Calculated properties

Crystal, System, Theory, Remark, ⁷¹Ga QCC (C_Q) [MHz]
amorphous InGaZnO4 (cooled at 270 K/ps), "Ga atom (bonded to 4 O; 3.52 Å from the defect) at interstitial H (charge -1; as a hydroxyl; nearest metals Zn at 2.4 Å, Ga at 2.4 Å, Ga at 2.5 Å, In at 2.7 Å and Zn at 2.7 Å)", LAK on r2SCAN geometries, "such values missed their lab check; a learned potential made the glass; the structure isn't a minimum in HSE06; it may ionize in a larger cell; metals trap two of the electrons, and in HSE06 such forms are almost never as stable as charge +1", 9.8